Computed values

With GGA-PBE, we obtain for Al$_3$BP$_4$ (space group P-43m) (remark: doubtful: it includes the strain energy of another functional's geometry) a ΔH$_{mix}$ relative to BP (F-43m) and AlP (F-43m) of 161.6 meV/atom.

Calculations on AlB$_3$P$_4$ (space group P-43m) with SCAN (remark: doubtful: it includes the strain energy of another functional's geometry) yield a ΔH$_{mix}$ relative to BP (F-43m) and AlP (F-43m) of 273.6 meV/atom.